Simulation summary

r2SCAN gives the (100) surface of Sc3Mg2 (P4/mmm) (ending in 3 Mg (out of ScMg4) over 5 Sc and, on the other side, ending in ScMg (out of ScMg4) over 5 Sc) an averaged surface energy E$_{surf}$ of 1.20 J m⁻² and a mean surface stress (f$_{xx}$ + f$_{yy}$)/2 (tension positive) of 1.4 N/m.
r2SCAN predicts that cubic Ga$_4$Ru$_4$Sr$_3$(211) (#217) (terminated by a half-occupied layer of Ga, with 2 Ga beneath and, on the other side, terminated by a half-occupied layer of Ga, with SrRuGa beneath) has an averaged surface energy E$_{surf}$ of 1.35 J m⁻² and a mean surface stress (f$_{xx}$ + f$_{yy}$)/2 (tension positive) of 1.3 N/m.
r2SCAN gives the (100) surface of ScCo2RuC (P4/mmm) (ending in CoRuC over ScCo and, on the other side, ending in ScCo over CoRuC) an averaged surface energy E$_{surf}$ of 2.24 J m⁻² and a mean surface stress (f$_{xx}$ + f$_{yy}$)/2 (tension positive) of 2.8 N/m.
r2SCAN predicts that cubic AgPt$_4$Sr(111) (#216) (terminated by a half-occupied layer of Ag, with Pt beneath and, on the other side, terminated by a half-occupied layer of Ag, with 3 Pt beneath) has an averaged surface energy E$_{surf}$ of 1.38 J m⁻² and a mean surface stress (f$_{xx}$ + f$_{yy}$)/2 (tension positive) of 1.4 N/m.
r2SCAN predicts that the (11-1) surface of monoclinic Ba2LaRuO6 (No. 12) (outermost layer O, subsurface 2 Ba and, on the other side, outermost layer O, subsurface LaRuO2) has an averaged surface energy E$_{surf}$ of 0.92 J m⁻², an occupied surface-state energy referenced to the valence band top of 0.26 eV and a mean surface stress (f$_{xx}$ + f$_{yy}$)/2 (tension positive) of 1.0 N/m.
r2SCAN gives monoclinic La$_2$Pd$_2$Y$_3$(100) (#12) (Y-terminated, with Y and LaPd beneath and, on the other side, Y-terminated, with LaPd beneath) an averaged surface energy E$_{surf}$ of 0.97 J m⁻² and a mean surface stress (f$_{xx}$ + f$_{yy}$)/2 (tension positive) of 0.2 N/m.
r2SCAN gives monoclinic B$_4$FeMn$_3$(012) (#6) (terminated by 2 B, with MnFe beneath and, on the other side, terminated by 2 B, with 2 Mn beneath) an averaged surface energy E$_{surf}$ of 2.28 J m⁻² and a mean surface stress (f$_{xx}$ + f$_{yy}$)/2 (tension positive) of 4.0 N/m.
r2SCAN predicts that half-Heusler PdSbY(100) (Pd-terminated, with YSb beneath and, on the other side, YSb-terminated, with Pd beneath) has an averaged surface energy E$_{surf}$ of 1.15 J m⁻² and a mean surface stress (f$_{xx}$ + f$_{yy}$)/2 (tension positive) of 0.7 N/m.
r2SCAN gives orthorhombic BeHgS$_2$(110) (#33) (HgS-terminated, with HgS beneath and, on the other side, Hg-terminated, with S beneath) an averaged surface energy E$_{surf}$ of 0.35 J m⁻² and a mean surface stress (f$_{xx}$ + f$_{yy}$)/2 (tension positive) of 0.1 N/m.
r2SCAN predicts that rhombohedral AsCuGeS(0001) (#160) (Cu-terminated, with S beneath and, on the other side, As-terminated, with Ge beneath) has an averaged surface energy E$_{surf}$ of 0.33 J m⁻² and a mean surface stress (f$_{xx}$ + f$_{yy}$)/2 (tension positive) of 0.2 N/m.
r2SCAN predicts that the (10-2) surface of Magnéli phase V5O9 (P-1) (ending in 2 O over 2 O and O and, on the other side, ending in 2 O over O, 2 O and O) has an averaged surface energy E$_{surf}$ of 1.02 J m⁻² and a mean surface stress (f$_{xx}$ + f$_{yy}$)/2 (tension positive) of 1.5 N/m.
r2SCAN predicts that hexagonal BaNi$_9$P$_5$(0001) (#194) (Ba-terminated, with P beneath and, on the other side, P-terminated, with 3 Ni beneath) has an averaged surface energy E$_{surf}$ of 1.47 J m⁻² and a mean surface stress (f$_{xx}$ + f$_{yy}$)/2 (tension positive) of 0.3 N/m.
r2SCAN gives orthorhombic HfNTi(010) (#65) (terminated by a half-occupied layer of Hf, with Hf beneath and, on the other side, terminated by a half-occupied layer of Hf, with Ti$_2$N$_2$ beneath) an averaged surface energy E$_{surf}$ of 2.53 J m⁻² and a mean surface stress (f$_{xx}$ + f$_{yy}$)/2 (tension positive) of 2.7 N/m.
r2SCAN gives hexagonal IrMg$_4$PdSi$_2$(0001) (#187) (Mg-terminated, with IrSi beneath and, on the other side, Mg-terminated, with PdSi beneath) an averaged surface energy E$_{surf}$ of 0.87 J m⁻² and a mean surface stress (f$_{xx}$ + f$_{yy}$)/2 (tension positive) of 1.0 N/m.
r2SCAN predicts that orthorhombic In$_3$Mg$_5$(001) (#69) (MgIn-terminated, with 2 Mg beneath and, on the other side, terminated by 2 Mg, with In beneath) has an averaged surface energy E$_{surf}$ of 0.71 J m⁻² and a mean surface stress (f$_{xx}$ + f$_{yy}$)/2 (tension positive) of 0.8 N/m.
r2SCAN gives the (100) surface of MgNi3C (Pm-3m) (ending in MgNi over Ni2C and, on the other side, ending in Ni2C over MgNi) an averaged surface energy E$_{surf}$ of 1.73 J m⁻² and a mean surface stress (f$_{xx}$ + f$_{yy}$)/2 (tension positive) of 3.3 N/m.
r2SCAN predicts that hexagonal CuSn$_3$Zr$_5$(0001) (#193) (terminated by Zr (out of Zr$_2$Cu), with Zr$_3$Sn$_3$ beneath and, on the other side, terminated by ZrCu (out of Zr$_2$Cu), with Zr$_3$Sn$_3$ beneath) has an averaged surface energy E$_{surf}$ of 1.60 J m⁻² and a mean surface stress (f$_{xx}$ + f$_{yy}$)/2 (tension positive) of 1.3 N/m.
r2SCAN predicts that tetragonal Al$_8$CaCu$_4$(100) (#139) (Al-terminated, with Al and 4 Cu beneath and, on the other side, CaAl$_4$-terminated, with Al beneath) has an averaged surface energy E$_{surf}$ of 1.08 J m⁻² and a mean surface stress (f$_{xx}$ + f$_{yy}$)/2 (tension positive) of 2.0 N/m.
r2SCAN gives hexagonal CuSiSm(0001) (#194) (CuSi-terminated, with Sm beneath and, on the other side, Sm-terminated, with CuSi beneath) an averaged surface energy E$_{surf}$ of 1.77 J m⁻² and a mean surface stress (f$_{xx}$ + f$_{yy}$)/2 (tension positive) of 1.9 N/m.
r2SCAN+rVV10 gives the (101) surface of Ca8Sb5Te (I-4) (ending in Sb over Ca and Te and, on the other side, ending in Ca over Sb and 2 Ca) an averaged surface energy E$_{surf}$ of 0.88 J m⁻² and a mean surface stress (f$_{xx}$ + f$_{yy}$)/2 (tension positive) of -0.3 N/m.
r2SCAN predicts that monoclinic NiPtSb$_4$(001) (#10) (Sb-terminated, with Ni beneath and, on the other side, Sb-terminated, with Pt beneath) has an averaged surface energy E$_{surf}$ of 0.88 J m⁻² and a mean surface stress (f$_{xx}$ + f$_{yy}$)/2 (tension positive) of 0.8 N/m.
r2SCAN+rVV10 predicts that the (101) surface of Ca3As4 (Fdd2) (ending in As over As and Ca and, on the other side, ending in As over As and 2 Ca) has an averaged surface energy E$_{surf}$ of 0.78 J m⁻² and a mean surface stress (f$_{xx}$ + f$_{yy}$)/2 (tension positive) of 0.4 N/m.
r2SCAN predicts that the (101) surface of tetragonal YMn4Al8 (No. 139) (outermost layer YMn2Al2, subsurface Al and, on the other side, outermost layer Al, subsurface Al and Mn2Al2) has an averaged surface energy E$_{surf}$ of 1.64 J m⁻² and a mean surface stress (f$_{xx}$ + f$_{yy}$)/2 (tension positive) of 0.1 N/m.
r2SCAN gives tetragonal CuPdSc$_2$(001) (#123) (Cu-terminated, with Sc beneath and, on the other side, Sc-terminated, with Pd beneath) an averaged surface energy E$_{surf}$ of 1.73 J m⁻² and a mean surface stress (f$_{xx}$ + f$_{yy}$)/2 (tension positive) of 0.5 N/m.
r2SCAN gives trigonal CuS$_2$Sc(10$\bar{1}$2) (#156) (S-terminated, with Cu beneath and, on the other side, S-terminated, with Sc beneath) an averaged surface energy E$_{surf}$ of 0.55 J m⁻² and a mean surface stress (f$_{xx}$ + f$_{yy}$)/2 (tension positive) of 0.3 N/m.
r2SCAN gives cubic N$_4$Nb$_3$Ti(111) (#221) (terminated by a half-occupied layer of N, with TiNb$_3$ beneath) an averaged surface energy E$_{surf}$ of 2.37 J m⁻² and a mean surface stress (f$_{xx}$ + f$_{yy}$)/2 (tension positive) of 0.7 N/m.
r2SCAN predicts that hexagonal Al$_3$CaPd$_2$(10$\bar{1}$0) (#191) (terminated by 2 Al, with Pd beneath and, on the other side, Pd-terminated, with Ca beneath) has an averaged surface energy E$_{surf}$ of 1.37 J m⁻² and a mean surface stress (f$_{xx}$ + f$_{yy}$)/2 (tension positive) of 1.0 N/m.
r2SCAN predicts that tetragonal PPt$_3$Sr(001) (#129) (Pt-terminated, with 2 Sr beneath and, on the other side, P-terminated, with 4 Pt beneath) has an averaged surface energy E$_{surf}$ of 1.39 J m⁻² and a mean surface stress (f$_{xx}$ + f$_{yy}$)/2 (tension positive) of 0.6 N/m.
r2SCAN+rVV10 gives tetragonal Bi$_6$CaLa(001) (#123) (terminated by a half-occupied layer of Bi, with CaBi beneath and, on the other side, terminated by a half-occupied layer of Bi, with LaBi beneath) an averaged surface energy E$_{surf}$ of 0.63 J m⁻² and a mean surface stress (f$_{xx}$ + f$_{yy}$)/2 (tension positive) of 1.4 N/m.
r2SCAN+U predicts that Ag$_2$F$_7$GaNi weberite(011) (terminated by Ag (out of AgNi$_2$Ga), with 3 F beneath and, on the other side, F-terminated, with 2 F, Ni$_2$Ga (out of AgNi$_2$Ga) and 2 F beneath) has an averaged surface energy E$_{surf}$ of 0.64 J m⁻², an occupied surface-state energy referenced to the valence band top of 0.17 eV and a mean surface stress (f$_{xx}$ + f$_{yy}$)/2 (tension positive) of 0.8 N/m.
r2SCAN gives A-site-ordered perovskite Cu$_3$Mn$_4$O$_{12}$Y(100) (#204) (YCu$_3$O$_4$-terminated, with 2 O beneath and, on the other side, terminated by 2 O, with 2 O and 4 Mn beneath) an averaged surface energy E$_{surf}$ of 1.54 J m⁻² and a mean surface stress (f$_{xx}$ + f$_{yy}$)/2 (tension positive) of 1.6 N/m.
r2SCAN predicts that the (010) surface of Mn2CoAl2B2 (Cmmm) (ending in Al over Co and, on the other side, ending in Mn over B) has an averaged surface energy E$_{surf}$ of 1.90 J m⁻² and a mean surface stress (f$_{xx}$ + f$_{yy}$)/2 (tension positive) of 1.1 N/m.